## aqueous cleavage of the Ge-Ge bond of Ge(OGeH3)3-GeH3 (a cluster model of germanium under its native oxide) by water, 3 additional explicit water molecules, pure water, associative mechanism
r²SCAN-D4/SMD//B3LYP-D4 results
remark: this method missed its lab check; the change with temperature is unreliable; ωB97M-V's barriers for Ge and SiGe are far above those from measured etch rates
decadic logarithm of the Eyring–Polanyi rate per bond in s⁻¹ at 80 °C in neat water: -9.7
decadic logarithm of the Eyring–Polanyi rate per bond in s⁻¹ at 160 °C in neat water: -7.3

## the aqueous cleavage of the B-O bond of [B(OH)3-OSiH3]⁻ (a cluster model of borosilicate glass) by water (helped by H3PO4), 3 further explicit waters, etchant at 1 mol/L, dissociative path
ωB97M-V/C-PCM//B3LYP-D4 results
remark: this method missed its lab check; the change with temperature is unreliable
log10 k (Eyring, per bond, k in s⁻¹, 80 °C, 1 M etchant): 5.7
log10 k (Eyring, per bond, k in s⁻¹, 160 °C, 1 M etchant): 6.9

## aqueous YF2(H2O)-OY(OH)2(H2O) + H2O2 reaction (Y–O cleaved, etchant O–O bond preserved, Y2O3 cluster model), plus 3 explicit H2O, etchant conc. 1 M, route beginning with attachment of the incoming group to the metal
PBE0-D3(BJ)/SMD//B3LYP-D4 results
remark: this method missed its lab check; the change with temperature is unreliable; the metal has fewer neighbors than in many solids, so may react far more easily than its film; the metal may hold too few waters; ωB97M-V's barriers on metals are below measured ones; forms with a further bridge, which can be much lower, were left out
log10 k (Eyring, per bond, k in s⁻¹, 80 °C, 1 M etchant): 8.1

## reaction of aqueous OH⁻ with Si(OSiH3)2(SiH3)-H (a cluster model of the native oxide on silicon) that breaks the Si-H bond, associative attack at 1 molar etchant, with 3 more water molecules included explicitly
r²SCAN-D4/SMD//B3LYP-D4 results
remark: this method missed its lab check; the change with temperature is unreliable
log10 k (Eyring, per bond, k in s⁻¹, 80 °C, 1 M etchant): 6.3

## aqueous Si(OH)3-OGe(OH)3 + H3PO4 reaction (Si–O cleavage, SiGe oxide cluster model), associative attack at 1 molar etchant, with 3 more water molecules included explicitly
PBE0-D3(BJ)/SMD//B3LYP-D4 results
remark: this method missed its lab check; the change with temperature is unreliable
log10 k (Eyring, per bond, k in s⁻¹, 80 °C, 1 M etchant): 2.2
log10 k (Eyring, per bond, k in s⁻¹, 160 °C, 1 M etchant): 1.8

## aqueous cleavage of the Si-Si bond of SiH2(OH)-SiH2PH2 (a cluster model of phosphorus-doped silicon) by HF, associative attack at 1 molar etchant, with 3 more water molecules included explicitly
r²SCAN-D4/SMD//B3LYP-D4 results
remark: this method missed its lab check; the change with temperature is unreliable
log10 k (Eyring, per bond, k in s⁻¹, 80 °C, 1 M etchant): -0.9

## the aqueous cleavage of the Ti-N bond of Ti(OH)3-NHTi(OH)3 (a cluster model of the oxidised surface of a nitride of Ti) by HCl, 3 further explicit waters, etchant at 1 mol/L, its parts already together, a path on which the metal first binds the new group
ωB97M-V/C-PCM//B3LYP-D4 results
remark: this method missed its lab check; the change with temperature is unreliable; the metal has fewer neighbors than in many solids, so may react far more easily than its film; the metal may hold too few waters; ωB97M-V's barriers on metals are below measured ones; forms with a further bridge, which can be much lower, were left out
log10 of the reaction rate per bond in 1/s from the Eyring equation at 80 °C with the preassociated etchant complex at 1 M: 12.9

## Si–Si bond cleavage in the silicon cluster model SiH3-SiH3 by OH⁻ in aqueous solution, associative attack at 1 molar etchant, with 3 more water molecules included explicitly
r²SCAN-D4/SMD//B3LYP-D4 results
remark: this method missed its lab check; the change with temperature is unreliable
log10 k (Eyring, per bond, k in s⁻¹, 80 °C, 1 M etchant): 4.1

## aqueous GeF3-SnH3 + OH⁻ reaction (Ge–Sn cleavage, GeSn cluster model), associative attack at 1 molar etchant, with 3 more water molecules included explicitly
LC-ωPBE-D3(BJ)/SMD//B3LYP-D4 results
remark: this method missed its lab check; the change with temperature is unreliable
log10 k (Eyring, per bond, k in s⁻¹, 80 °C, 1 M etchant): -4.9

## Si-Ge oxidation reaction of SiH(GeH3)(SiH3)-GeH3 (a molecular model of SiGe) with aqueous peroxyacetic acid, concerted oxidation with 3 additional explicit waters, etchant concentration 1 mol L⁻¹
PBE0-D3(BJ)/SMD//B3LYP-D4 results
remark: this method missed its lab check; the change with temperature is unreliable; ωB97M-V's barriers for Ge and SiGe are far above those from measured etch rates
log10 k (Eyring, per bond, k in s⁻¹, 80 °C, 1 M etchant): -4.6

## the aqueous cleavage of the Si-O bond of Si(C2H5)(OH)2-OSiH3 (a cluster model of a low-k film or a silane's monolayer) by H3PO4, 3 further explicit waters, etchant at 1 mol/L, associative path
r²SCAN-D4/SMD//B3LYP-D4 results
remark: this method missed its lab check; the change with temperature is unreliable
log10 k (Eyring, per bond, k in s⁻¹, 80 °C, 1 M etchant): -0.1
log10 k (Eyring, per bond, k in s⁻¹, 160 °C, 1 M etchant): 0.4

## aqueous-phase reaction of HF with SiH2(OH)-Si(SiH3)3 (Si cluster model) that breaks the Si-Si bond, associative attack at 1 molar etchant, with 3 more water molecules included explicitly
ωB97M-V/C-PCM//B3LYP-D4 results
remark: this method missed its lab check; the change with temperature is unreliable
log10 k (Eyring, per bond, k in s⁻¹, 80 °C, 1 M etchant): 1.6